DFT results

RPBE predicts that interstitial-mechanism diffusion of O along the Σ3 (112)/[1-10] symmetric tilt grain boundary of IrAl (CsCl type) (remark: not checked against measurements) has a segregation energy from the same defect in bulk IrAl (negative if bound) of -1.60 eV.